Computed values

formula & space group & case & theory & remark & result \\
\hline
rhodium ditelluride & Pa-3, #205 & - & rVV10 & - & density of electronic states g(E) within roughly 0.4 eV on either side of the Fermi level 0.640 states/eV per atom \\
MoSn3S8 & R-3m, #166 & Br_S (next to 3 Sn), 12.5% Br-doped & PW91 & - & density of electronic states g(E) within roughly 0.4 eV on either side of the Fermi level 0.354 states/eV per atom \\
B2 rhodium aluminide & - & Fe_Rh, 1 out of 16 & DFT-PBE & - & density of electronic states g(E) within roughly 0.4 eV on either side of the Fermi level 0.264 states/eV per atom \\
copper aluminum telluride & R-3m, #166 & neutral Al_Te, 28 atoms/cell & DFT-PBEsol & - & density of electronic states g(E) within roughly 0.4 eV on either side of the Fermi level 0.330 states/eV per atom \\
Pd & Fm-3m & - & DFT-PBE & doubtful & density of electronic states g(E) within roughly 0.4 eV on either side of the Fermi level 1.669 states/eV per atom \\
MAX-phase Ti2CGe & - & Sc_Ti, 1 out of 16 & vdW-DF-C09 & - & density of electronic states g(E) within roughly 0.4 eV on either side of the Fermi level 0.413 states/eV per atom \\
delta′-Ti2N & I41/amd & C substituting for N, 10% C & DFT-r2SCAN & - & density of electronic states g(E) within roughly 0.4 eV on either side of the Fermi level 0.446 states/eV per atom \\
Pt2NiPd2 & Cm & - & DFT (LDA) & - & density of electronic states g(E) within roughly 0.4 eV on either side of the Fermi level 1.588 states/eV per atom; spin polarisation near the Fermi level -21.30 %; maximum site-projected spin moment 0.737 μB \\